Calculated properties

W vacancy in freestanding monolayer 2H-WSe2 by r²SCAN+rVV10 => equilibrium charge state at midgap 0.00 e